Simulation summary

[HSE06 ΔSCF on r²SCAN+rVV10 geometries] (101)-oriented α-cristobalite SiO2 with a single-silanol surface concentration of 4.9 × 10¹⁴ cm⁻², C atom (in a molecule with no bond to the surface; bonded to H, 2 C and Ru; C-C 1.44 to 1.52 Å, C-Ru 2.16 Å; one of 4 alike) of intact adsorbed (benzene)(1,3-cyclohexadiene)ruthenium, surface coverage 0.61 nm⁻² (remark: its lab check passed, but had no case like this): BE(C 1s) relative to E_vac of the surface prior to adsorption (single-line experimental calibration) = 289.35 eV